DFT results

HfVAs [Pnma, #62] / r2SCAN (remark: the magnetic order is undecided) / net spin moment: 0.00 μB/atom
Y3Zn2Al3 [Cmcm] / r2SCAN / net spin moment: 0.10 μB/atom